- V_O near the interfaces of SiO2 on the two polar faces of 4H-SiC, 0.9 Å into the amorphous SiO2 from interface 1, the Si face, (0001), of 4H-SiC against SiO2: r2SCAN meta-GGA (remark: one site in one model; shallow levels aren't counted) energetically favoured defect charge q throughout the energy gap of 4H-SiC 0.00 e